Ni2CoFe in F-43m, No. 216 (at 6 GPa) was studied in PBE, where its a equals 5.582 Å, its crystallographic density Dx equals 8.867 g/cm3, its average distance from each atom to its closest neighbor equals 2.417 Å, its shortest center-to-vertex distance in the Co coordination polyhedron equals 2.417 Å, its first-shell Co bond distance (max.) equals 2.417 Å and its relative volume change equals -2.916 %. Within PBE, osbornite (TiN) is found to have an a of 4.249 Å, a crystallographic density Dx of 5.356 g/cm3, an average distance from each atom to its closest neighbor of 2.125 Å, a shortest center-to-vertex distance in the N coordination polyhedron of 2.125 Å and a first-shell N bond distance (max.) of 2.125 Å. As measured, it has a = 4.244 Å and a density of 5.4 g/cm³ (cubic, 293 K). Within PBEsol, Al2Ga in C2/c, No. 15 (at 16 GPa) is found to have an a of 4.767 Å, a cell length b of 8.176 Å, a lattice parameter c of 4.713 Å, a crystallographic density Dx of 4.769 g/cm3, an average distance from each atom to its closest neighbor of 2.706 Å and a shortest center-to-vertex distance in the Al coordination polyhedron of 2.706 Å. Within PBEsol, ordered Ni3Ge0.5Si0.5 in P4/mmm, No. 123 is found to have an a of 3.494 Å, a lattice parameter c of 6.989 Å, a crystallographic density Dx of 8.815 g/cm3, an average distance from each atom to its closest neighbor of 2.447 Å, a shortest center-to-vertex distance in the Si coordination polyhedron of 2.440 Å and a first-shell Si bond distance (max.) of 2.471 Å.